Simulation summary

According to r²SCAN, ordered InTe₀.₂₅Se₀.₅S₀.₂₅ in Pm has an orientationally averaged effective hole mass (harmonic average) of 0.252 m₀.

According to r²SCAN, Mg4Te3S in Cm has an orientationally averaged effective hole mass (harmonic average) of 0.560 m₀, a G_Hill of 14.72 GPa, an E_VRH of 39.46 GPa, a MgTe–MgS mixing energy (P63mc endmembers as reference) of 42.05 meV per atom, a Poisson's ratio (Voigt–Reuss–Hill average) of 0.340 and a polycrystalline P-wave velocity of 4.181 km s⁻¹.

According to optB88-vdW, an isolated sheet of YSiTe₃ in P3̄1m (1 ML) has an orientationally averaged effective hole mass (harmonic average) of 0.253 m₀.

According to r2SCAN+D3(BJ), a sheet of WSSe in Pm (2 layers) has an orientationally averaged effective hole mass (harmonic average) of 1.110 m₀.

At the rVV10 level, an isolated sheet of CoAsO₄ in C2/m (4L) (remark: doubtful) shows an orientationally averaged effective hole mass (harmonic average) of 3.572 m₀.

At the LDA level, YInSe2 in R3m shows an orientationally averaged effective hole mass (harmonic average) of 0.226 m₀.

At the LDA level, Zn2HgS3 in P1 (remark: doubtful) shows an orientationally averaged effective hole mass (harmonic average) of 0.769 m₀.

According to mBEEF, Cs₂AgAuCl₂Br₄ in I4/mmm has an orientationally averaged effective hole mass (harmonic average) of 0.409 m₀.

According to r²SCAN, ordered Mg₀.₂₅Hg₀.₂₅Zn₀.₅Se in Cm has an orientationally averaged effective hole mass (harmonic average) of 0.393 m₀, a G_Hill of 20.48 GPa, an E_VRH of 54.71 GPa, a Poisson's ratio (Voigt–Reuss–Hill average) of 0.336, a polycrystalline P-wave velocity of 3.873 km s⁻¹ and a polycrystalline shear wave velocity of 1.924 km s⁻¹.

At the r²SCAN level, Cs₂AsP₂ in C2/m shows an orientationally averaged effective hole mass (harmonic average) of 0.792 m₀.

At the HISS level, a sheet of Li2UBr6 in P-31c (1 layer) (remark: not the ground state) shows an orientationally averaged effective hole mass (harmonic average) of 2.238 m₀ and a highest spin moment of any atom of 1.940 μB.

According to r2SCAN+D3(BJ), Cs2Y2S3Te in P3m1 has an orientationally averaged effective hole mass (harmonic average) of 0.500 m₀.